| Crystal | Space group | Functional | Result |
|---|---|---|---|
| Ba8Hf3Sb4O24 | I4/mmm | r²SCAN | ⟨q_Bader⟩(Ba) 1.59 e; ⟨q_Bader⟩(Hf) 2.70 e; ⟨q_Bader⟩(Sb) 3.01 e; ⟨q_Bader⟩(O) -1.37 e |
| KNa2CrF6 | P21/c, #14 | HSE | theoretical smallest valence-to-conduction band separation at the same k-point 6.06 eV |
| Na4UO2(CO3)3 | P-3c1, #165 | HSE | theoretical smallest valence-to-conduction band separation at the same k-point 4.27 eV; theoretical band gap with SOC 4.03 eV; theoretical minimum vertical band gap in the presence of SOC 4.03 eV |
| Y2Br3 | C2/m, #12 | r2SCAN+rVV10 | Y 4d orbital occupancy per atom 1.8; Y 4d-band center vs. VBM (occupied states) -2.40 eV; Br 4p orbital occupancy per atom 5.3; Br 4p-band center vs. VBM (occupied states) -4.99 eV |
| Ti3Ta2Nb7 | Immm | r²SCAN | resistivity × MFP, worst axis 10.2 ×10⁻¹⁶ Ω m² |
| La2Ni3As4 | P-4m2, #115 | r²SCAN | mean atomic volume 18.6 Å³ per atom |
| Zr2AgSn | P4/mmm, #123 | r²SCAN | N(EF) including spin-orbit coupling 0.86 per eV per atom |
| Na2BaPa2O7 | I4/mmm, #139 | r²SCAN | energy separation between the two highest valence bands 0.00 eV |